According to DFT (r2SCAN), diffusion of interstitial Ge in c-boron nitride (path: the lowest for long-range travel, charge 0) (remark: it may have changed its form; not checked against measurements) has an Em at +2% biaxial (001) in-plane strain, most favourable orientation of 6.017 eV.